Computed values

Compound	Space group	System	Method	Remark	Result	experiment
HfTi2O6	C222	-	PBEsol	doubtful	hole mass (harmonic mean over directions) 1.750 m_e	-
ordered NiP₀.₅As₀.₅	P6̄m2	+2% (0001) biaxial strain	LDA	without LO-TO splitting	highest zone-center phonon 345 cm-1	-
Al₂GaIn₅As₆Sb₂	Pm	-	PET-MAD-S 1.6 (machine-learned potential)	-	shear modulus (Hill average) 27.65 GPa; Young's modulus (Hill average) 71.20 GPa; Poisson's ratio (Hill average) 0.287; Vickers hardness (empirical estimate) 4.176 GPa; longitudinal speed of sound in a polycrystal 4.220 km/s; transverse speed of sound in a polycrystal 2.305 km/s	-
SnAu₂Ni	F4̄3m	-	PBE	-	density of states within about 0.2 eV of the Fermi level 0.571 states/eV per atom; mean Fermi velocity 6.092 10⁵ m/s	-
NiCo₃Si₈	Pmmm	under uniaxial strain of +1.5% in the [100] direction	PET-OMat-S (machine-learned potential)	-	volume 12.9 Å³/atom	-
YSc2Al2N5	Immm	-	PBEsol	-	lattice constant a 3.104 Å; lattice constant b 4.514 Å; lattice constant c 15.56 Å; density 4.611 g/cm³; mean distance to the nearest neighbour 2.133 Å	-
SnPbK₂Br₆	P4/mmm	-	r²SCAN+rVV10	-	volume 39.5 Å³/atom	-
cubic GaN	-	-	rev-vdW-DF2	-	density 6.002 g/cm³; mean distance to the nearest neighbour 1.959 Å; lattice constant a 4.525 Å; mean distance from the Ga site to its 3 nearest neighbours 1.959 Å	density = 6.095 g/cm³ (zincblende), a = 4.5 Å (cubic)
Ta₂ScLuO₈	P2	under uniaxial strain of +1.5% in the [001] direction	PBE	-	volume 12.5 Å³/atom	-
ordered Ge₀.₅Si₀.₅O₂	C2	+1.5% (001) biaxial strain	PBE	-	energy relative to the unstrained cell 1.377 meV/atom; mean in-plane stress, positive in tension 1.010 GPa	-
ordered Sc₀.₇₅Al₀.₂₅N	Pm	-1% (010) biaxial strain	SCAN	-	computed band gap 1.35 eV	-
In3NPAs	P3m1	+0.75% uniaxial strain along [0001]	PET-OMat-S (machine-learned potential)	-	volume 23.8 Å³/atom	-
Ga2AlPAs2	I-4m2	-2.4% biaxial strain in the (100) plane	PBEsol	-	lowest optical phonon at the zone centre (negative if imaginary) 75.56 cm⁻¹	-
cubic perovskite AlLaO₃	-	under uniaxial strain of -1.5% in the [111] direction	GW (G0W0 from PBE)	-	computed band gap 4.59 eV	unstrained AlLaO3 (perovskite, R-3c): band gap = 5.6 eV
LiScSTe	Pmm2	-2% biaxial strain in the (001) plane	PET-OMat-S (machine-learned potential)	-	energy relative to the unstrained cell 6.973 meV/atom; mean in-plane stress, positive in tension -2.459 GPa	-
Al₃In₄P₃As₄	R3m	-0.5% (0001) biaxial strain	PBE+D3	-	computed band gap 0.50 eV	-